{"formula": "near-interface C dangling bond with three Si back-bonds at SiO2 on both polar faces of 4H-SiC, in model 3", "case": "0.7 Å into the 4H-SiC from interface 2, the C face, (000-1), of 4H-SiC against SiO2, total charge 0, reaction: C• + H2 → C-H + H", "xc": "HSE06", "remark": "one path at one site in one model; this method missed its lab check", "forward activation energy [eV]": 0.29, "backward barrier [eV]": 0.24, "reaction energy [eV]": 0.04}
{"formula": "MoF6 on the 0.25 ML hcp-O (2×2) precovered Ru(0001) surface", "case": "coverage 0.99 per nm², intact", "xc": "r2SCAN+rVV10", "remark": "partly dissociated, with a bond stretched by over 18%", "total Bader charge summed over the adsorbate atoms, net of nuclear charge [e]": -0.90, "ΔWF on adsorption [eV]": 1.18}
{"formula": "diffusion of the Al vacancy along the Σ7 (321)[-111] symmetric tilt grain boundary in CsCl-type RuAl", "xc": "PBEsol", "remark": "not checked against measurements; not relaxed in its magnetic state", "point-defect segregation energy from bulk RuAl (negative if exothermic) [eV]": -1.58}
{"formula": "V_O in amorphous In-Ga-Zn-O (In:Ga:Zn = 1:1:2 at. ratio)", "case": "162-atom sample no. 7", "xc": "HISS", "remark": "a learned potential made the glass; not checked against measurements", "thermodynamic (+2/0) level measured downwards from the conduction band minimum, with the site optimized separately for each charge state [eV]": 0.16}
{"formula": "(0001) surface of titanium carrying 0.8 Cl per nm² on the terrace", "case": "etch step *Ti + *Cl → TiCl(g) (the Ti is an adatom, and takes Cl from the terrace), 1.19 nm² cell", "xc": "rev-vdW-DF2//r2SCAN+rVV10", "remark": "not checked against measurements; its electronic state is in doubt; r2SCAN+rVV10's magnetism here may be an artefact", "reaction energy with the products still adsorbed [eV]": 0.08}
{"formula": "4H-SiC(0001), with one H on each top Si atom", "case": "reaction Si-H* + SiMe3(NMe2) → Si-SiMe3* + HNMe2 (ligand exchange on a hydrogen-ended surface), 0.98 nm² cell", "xc": "rev-vdW-DF2//r2SCAN+rVV10", "remark": "not checked against measurements; on the hexagonally stacked one of this polytype's two terraces", "activation energy with respect to the adsorbed reactant [eV]": 2.61, "apparent activation energy (TS relative to the separated reactants) [eV]": 2.20, "Ea,rev (from adsorbed products) [eV]": 1.73, "max(Ej − Ei) over all states i and later states j of the reaction path, including the desorbed state [eV]": 2.61}
{"formula": "In2O3 with an amorphous structure", "case": "In atom (bonded to 6 O; 3.83 Å from the defect) at an O vacancy (charge +2; the missing O was bonded to 3 In; nearest metals In at 2.5 Å, In at 2.9 Å, In at 3.2 Å, In at 3.6 Å and In at 3.8 Å)", "xc": "r2SCAN", "remark": "not checked against measurements; a learned potential made the glass; includes a lasting rearrangement of the glass; without the cell's charged background, about 0.2 eV higher per unit of positive charge; with the core hole its sign may differ", "In 1s BE shift (initial state only) vs. mean In BE of the defect-free film [eV]": -0.29, "initial-state contribution to the In 1s binding energy shift, referenced to the same atom with no defect present [eV]": 0.01}
{"formula": "breaking of the Ge-Si bond in a cluster model of SiGe, GeHF2-SiH3, on reaction with OH⁻ in the aqueous phase", "case": "3 further explicit waters, etchant at 1 mol/L, associative path", "xc": "ωB97M-V/C-PCM//B3LYP-D4", "remark": "this method missed its lab check; the change with temperature is unreliable; rough, as its top isn't a saddle; ωB97M-V's barriers for Ge and SiGe are far above those from measured etch rates", "per-bond log10 TST rate (rate in s⁻¹) for 1 M etchant at T = 80 °C": -5.6}
{"formula": "otherwise H-saturated Si(001)(2×1)", "case": "reaction PH2C(CH3)3(g) → PHC(CH3)3* + H* (dissociative adsorption) at neighbouring atoms of two dimers in one row (bare Si and bare Si), 2.36 nm² cell", "xc": "HSE06-D3(BJ)//r2SCAN+rVV10", "remark": "r2SCAN+rVV10 missed its lab check on barriers", "activation energy with respect to the adsorbed reactant [eV]": 0.22, "apparent activation energy (TS relative to the separated reactants) [eV]": -1.54, "reverse activation barrier Ea(rev) [eV]": 1.30}
{"formula": "lithium–tantalum neutral-atom pair in isolation", "case": "lowest electronic state found, head-on collision, by centre-of-mass energy", "xc": "scalar-relativistic ωB97M-V", "remark": "not checked against measurements", "apsis of the collision at 300 eV [Å]": 0.531, "apsis of the collision at 1000 eV [Å]": 0.3471, "apsis of the collision at 3000 eV [Å]": 0.2182}
{"formula": "Ni1 Si2(331) surface", "case": "fluorite structure, unreconstructed, terrace ending in a whole Si-Ni-Si layer, vicinal to (111), lowest-energy edge termination in PBEsol at midway chemical potentials, whose least coordinated atom is Ni with 6 neighbours, stoichiometric", "xc": "PBEsol", "remark": "not checked against measurements", "workfunction [eV]": 4.73}
{"formula": "amorphous HfO2 with 6.7 F per nm²", "case": "reaction Hf* + 4 F* + 2 HI(g) → Hf vacancy + HfF2I2(g) + 2 HF(g) at a top Hf atom (originally bonded to 5 F and 1 O), 1.19 nm² cell", "xc": "r2SCAN+rVV10", "remark": "this method missed its lab check on which materials etch; one patch of a glass that a learned potential made; the surface is metastable, as it has a lower form", "overall reaction energy, normalised to the number of atoms removed [eV]": 4.95}
{"formula": "rutile MgF2", "sg": "P42/mnm", "case": "P on Mg's site, in the growth that favours it most, with chemical potentials relative to the elements of 0 eV for P and -4.81 eV for Mg", "xc": "r2SCAN with HSE06 band edges", "remark": "an unsure finite-size correction; not checked against measurements", "charge-state +3 formation energy (EF at the VB maximum) [eV]": -8.56, "charge-state +2 formation energy (EF at the VB maximum) [eV]": -4.52, "charge-state -3 formation energy (EF at the VB maximum) [eV]": 28.19}
{"formula": "Mg3Ir", "sg": "P63cm", "case": "r2SCAN structure", "xc": "PBEsol", "⟨vF⟩ [×10⁵ m/s]": 6.73}
{"formula": "hexagonal N1 Ta1", "sg": "P-6m2, #187", "case": "WC-type structure, in tension along [10-11], other stresses relaxed", "xc": "RPBE", "true tensile stress at 1% strain [GPa]": 5.09, "true tensile stress at 2.5% strain [GPa]": 12.2, "true tensile stress at 5% strain [GPa]": 22.2, "true tensile stress at 7.5% strain [GPa]": 29.2, "true tensile stress at 10% strain [GPa]": 32.8, "true tensile stress at 11.3% strain [GPa]": 33.2}
{"formula": "Ge(001)-(2×1):H", "case": "neutral C atom on Ge's site, 1.28 nm² cell", "xc": "r2SCAN+rVV10", "remark": "this method missed its lab check", "energy of the atom in the sixth layer relative to the ninth layer [eV]": -0.03}